formula  symmetry  functional  remark  ΔE (vs. P41212 phase) [meV atom⁻¹]
beta-quartz GeO<sub>2</sub>  No. 180  SevenNet-l3i5 (machine-learned potential)  -  57.25
rutile-type TeO<sub>2</sub>  -  DFT-PBEsol  doubtful  202.1
SnF<sub>2</sub>  No. 225  DFT (LDA)  doubtful: it includes the strain energy of another functional's geometry  49.94